Computed values

Crystal & Space group & System & Functional & Maximum local magnetic moment (r2SCAN+U+V) [μ_B] \\
\hline
CuNbO3F & P-1 & element: Cu & r2SCAN+U+V (U and V by linear response) & 0.79 \\